{"compound": "tetragonal La2Cr4Si3GeC2", "space_group": "I4mm", "method": "LDA+SOC", "remark": "doubtful: it includes the strain energy of another functional's geometry", "LaCr2Si2C–LaCr2Ge2C mixing energy (P4/mmm endmembers as reference) [meV atom⁻¹]": 35.24}